Simulation summary

DD-PBE0 on HSE06 geometries gives Pt on Si's site next to S on Si's site in diamond cubic Si (Fd-3m) (charge +1, spin 1/2, about C1 symmetry, nucleus: Pt with 3 Si at 2.33 to 2.35 Å and 1 S at 2.45 Å, part of the defect and with the most spin) (remark: transition-metal guests' couplings missed their lab check; much of the isotropic part may be the PAW potential's error; the orbital term is left out, and may be large) an A_iso(¹⁹⁵Pt) of -206 MHz.

DD-PBE0 on HSE06 geometries gives Pt on Al's site in α-Al2O3 (R-3c) (charge -1, spin 1, about C3 symmetry, nucleus: Pt with 6 O at 2.09 to 2.22 Å, part of the defect and with the most spin) (remark: transition-metal guests' couplings missed their lab check; much of the isotropic part may be the PAW potential's error; the orbital term is left out, and may be large) an A_iso(¹⁹⁵Pt) of -1523 MHz.